Calculated properties

Within DFT (r2SCAN), the (100) YCo₂Si₂ surface (I4/mmm, no. 139) (film thickness 3.8 Å) is found to have a surface energy of 2.28 J/m².
The (0001) surface of Au (R-3m) (7.1 Å film) was studied in PET-MAD-S 1.6 (machine-learned potential), where its surface energy equals 0.77 J/m². In experiments on Au (Fm-3m), the mean surface energy is 1.37 J/m² (in ultra high vacuum or helium).
the (110) Sr₃Cu₄Al₂ surface (C2/m, no. 12) (film thickness 16.0 Å) was studied in DFT (r2SCAN), where its surface energy equals 0.97 J/m².
Within r2SCAN+rVV10, the (110) ZrPbO₄ surface (I4₁/a, no. 88) (film thickness 7.4 Å) is found to have a surface energy of 1.38 J/m².